Calculated properties

DFT-r2SCAN gives the (001) surface of CuAl3P2Se2 (P-4m2) a γ_surf of 0.3 J/m^2.
DFT-HSE06 gives KO2Y (P6_3/mmc) a magnetic moment of 0.0 Bohr magnetons per atom.